Simulation summary

PBEsol predicts that Ba2TiRuO6 in Fm-3m (relaxed from Fm-3m) has a density of states at the Fermi level of 0.231 states/eV per atom, a spin polarisation near the Fermi level of -98.52 % and a largest spin moment on one atom of 1.052 μB.